Computed values

| crystal | symmetry | case | functional | volume [Å³ per atom] |
|---|---|---|---|---|
| CoPd5 | R32 | at a pressure of 12 GPa | DFT (LDA) | 13 |